Computed values

PbTiAlSnO6 in Pm; BLYP (remark: doubtful: the cell and its end members may not have kept one structure); E<sub>mix</sub> (ref. PbTi<sub>2</sub>SnO<sub>6</sub> and PbAl<sub>2</sub>SnO<sub>6</sub>, both Amm2): 50.81 meV per atom